Calculated properties

[r2SCAN-L] cubic perovskite rubidium nickel fluoride, Fe-on-Ni substitution (FeNi), 1 in 6 (remark: doubtful: the run may have ended in a false, metastable or unconverged electronic or spin state): total magnetic moment per cell = 2.012 Bohr magnetons, highest spin moment of any atom = 3.573 Bohr magnetons
[r²SCAN] silver tetrachloroaurate (AgAuCl4), neutral Cl-site vacancy (VCl) (2-fold site) in a sheet, 36-atom cell: total magnetic moment per cell = 1 Bohr magnetons, highest spin moment of any atom = 0.363 Bohr magnetons
[PBEsol] SnSb2Te4 (space group R-3m, no. 166), Nb-on-Sb substitution (NbSb), 1 in 8: total magnetic moment per cell = 2 Bohr magnetons, highest spin moment of any atom = 1.965 Bohr magnetons
[PBEsol] wurtzite cadmium telluride (space group P63mc, no. 186), Ir-on-Cd substitution (IrCd), 1 in 18 (remark: doubtful: the moment doesn't fit the electron count, so bands are partly filled on this k-mesh): total magnetic moment per cell = 1.5 Bohr magnetons, highest spin moment of any atom = 0.618 Bohr magnetons
[LDA] antiperovskite Ca3SnO (space group Pm-3m), Bi substituting for Sn, 1 in 8 (remark: doubtful): total magnetic moment per cell = 0.001 Bohr magnetons, highest spin moment of any atom = 0.000 Bohr magnetons
[r2SCAN+rVV10] CuYO3 (space group Pbcm, no. 57), Zn-on-Cu substitution (ZnCu), 1 in 8: total magnetic moment per cell = 1 Bohr magnetons, highest spin moment of any atom = 0.201 Bohr magnetons
[PBEsol+SOC] In3Al2N3P2 (space group Cm), neutral In vacancy (site 3 of 3), 30-atom cell (remark: doubtful: the moment doesn't fit the electron count, so bands are partly filled on this k-mesh): total magnetic moment per cell = 0.836 Bohr magnetons, highest spin moment of any atom = 0.268 Bohr magnetons, highest atom-resolved orbital moment mL in absolute value = 0.001 Bohr magnetons
[PBEsol] Zn2Cd2S3Se (space group R3m, no. 160), Au-on-Cd substitution (AuCd) (site 1 of 4), 1 in 12 (remark: doubtful): total magnetic moment per cell = 0.361 Bohr magnetons, highest spin moment of any atom = 0.063 Bohr magnetons
[LDA+U] NpLi2Na2O5 (space group Cm, no. 8), Ag-on-Na substitution (AgNa) (site 1 of 2), 1 in 8: total magnetic moment per cell = 4 Bohr magnetons, highest spin moment of any atom = 0.989 Bohr magnetons
[TASK] Cs2PtHgBr6 (space group I4/mmm), neutral Br vacancy (next to 1 Pt), 30-atom cell: total magnetic moment per cell = 1.002 Bohr magnetons, highest spin moment of any atom = 0.436 Bohr magnetons
[mTASK] SnCoF6 (space group R-3, no. 148), Mn-on-Co substitution (MnCo), 1 in 4: total magnetic moment per cell = 14 Bohr magnetons, highest spin moment of any atom = 4.746 Bohr magnetons
[optB86b-vdW] Ga2B3N5 (space group Cm, no. 8), neutral Ga-site vacancy (VGa) (site 2 of 2), 30-atom cell (remark: doubtful: the moment doesn't fit the electron count, so bands are partly filled on this k-mesh): total magnetic moment per cell = 1.417 Bohr magnetons, highest spin moment of any atom = 0.398 Bohr magnetons